DFT results

When Nb replacing Si (NbSi) in beta-silicon nitride (space group P63/m, #176) (charge -1, spin 1, about Cs symmetry, nucleus: N with 2 Si at 1.69 Å and 1 Nb at 2.13 Å, 2.13 Å from the atom with the most spin) is calculated with PBEsol on HSE06 geometries, the a_iso(¹⁴N) is -3.62 MHz, the axial part b of the ¹⁴N hyperfine interaction (A∥ = a_iso + 2b) is -0.35 MHz, the ¹⁴N quadrupole coupling constant e²qQ/h is -1.35 MHz and the net unpaired spin inside the atomic Voronoi polyhedron is 0.071 electrons.
We ran DD-PBE0 on HSE06 geometries on Be on Al's site next to Ti on Al's site in wurtzite AlN (space group P63mc) (charge +1, spin 1/2, about Cs symmetry, nucleus: N with 4 Al at 1.89 to 1.90 Å, 2.89 Å from the atom with the most spin, mean of 2 alike) and found that its a_iso(¹⁴N) is 3.43 MHz, its axial part b of the ¹⁴N hyperfine interaction (A∥ = a_iso + 2b) is 2.49 MHz, its ¹⁴N quadrupole coupling constant e²qQ/h is 0.20 MHz and its net unpaired spin inside the atomic Voronoi polyhedron is 0.043 electrons.
When Al on Ga's site next to Ca on Ga's site in wurtzite GaN (space group P63mc) (charge +1, spin 1, about C1 symmetry, nucleus: N with 3 Ga at 1.96 to 1.98 Å and 1 Ca at 2.27 Å, with the most spin) is calculated with DD-PBE0 on HSE06 geometries, the a_iso(¹⁴N) is 11.9 MHz, the axial part b of the ¹⁴N hyperfine interaction (A∥ = a_iso + 2b) is 16.5 MHz, the ¹⁴N quadrupole coupling constant e²qQ/h is 3.51 MHz and the net unpaired spin inside the atomic Voronoi polyhedron is 0.698 electrons.
When a pair made of a N-site vacancy and Mg replacing B (VN–MgB) in h-boron nitride (space group P63/mmc, #194) (at the measured lattice, charge +1, spin 1/2, about Cs symmetry, nucleus: N with 3 B at 1.46 to 1.49 Å, 2.5 Å from the atom with the most spin, mean of 2 alike) is calculated with DD-PBE0 on HSE06 geometries, the a_iso(¹⁴N) is 1.97 MHz, the axial part b of the ¹⁴N hyperfine interaction (A∥ = a_iso + 2b) is 0.48 MHz, the ¹⁴N quadrupole coupling constant e²qQ/h is 0.77 MHz and the net unpaired spin inside the atomic Voronoi polyhedron is 0.007 electrons.